Computed values

Li5HF4 (space group R-3m)
functional: PET-MAD-S 1.6 (machine-learned potential)
E_f: -2.65 eV/atom

ScPd6Pb2 (space group P-62m)
functional: GGA-PBEsol
E_f: -0.42 eV/atom

Sc2Co9Ga (space group P4/mmm)
functional: LDA
remark: doubtful: it includes the strain energy of another functional's geometry
E_f: -0.10 eV/atom

SnReMoS6 (space group P3m1)
functional: r²SCAN+rVV10
E_f: -0.48 eV/atom